| Crystal | System | Method | Remark | Overall migration barrier of the domain wall past the defect in the easier direction [eV] | Highest overall energy barrier for domain-wall motion past the defect in the harder direction [eV] |
|---|---|---|---|---|---|
| substitutional Y on the Zr site with a paired O vacancy at the 180° domain boundary on the (100) plane in polar Pca2₁ ZrO₂ | tetragonal mode preserved across the wall, polar layers in registry, charge state +1, defect pair at (0, 0, 0) and (0.25, -0.25, 0.25) in the nonpolar parent cell, 3-fold coordinated O site, one pair per 51 Å² of wall, wall motion with O remaining inside its cation tetrahedron | LDA on r2SCAN+rVV10 geometries | not checked against measurements; the defect changes its form as the wall passes; a layer can be half reversed, so the wall's places are only nominal; the wall slides freely from some places; the fixed cell favours places midway through a step; depends on the cell's width; uncorrected for its images' field, which can attract the wall | 0.644 | 0.779 |
| substitutional Al on the Hf site with a paired O vacancy at the 180° domain boundary on the (010) plane in polar Pca2₁ HfO₂ | tetragonal mode preserved across the wall, polar layers in registry, charge state +1, defect pair at (0, 0, 0) and (-0.25, -0.25, 0.25) in the nonpolar parent cell, 3-fold coordinated O site, one pair per 53 Å² of wall, wall motion with O remaining inside its cation tetrahedron | LDA on r2SCAN+rVV10 geometries | not checked against measurements; the wall slides freely from some places; uncorrected for its images' field, which can attract the wall | 1.489 | 1.526 |